DFT results

rhombohedral Sc₃PdNa₃O₈ in R3̄m; r2SCAN; mean Bader basin volume (Na) 8.1 Å³; mean Bader basin volume (Pd) 11.3 Å³; mean Bader basin volume (Sc) 8.4 Å³; mean Bader basin volume (O) 15.2 Å³
monoclinic Zn₃PtSc₆ in P2₁/m; r2SCAN; net magnetic moment 0.08 μB/atom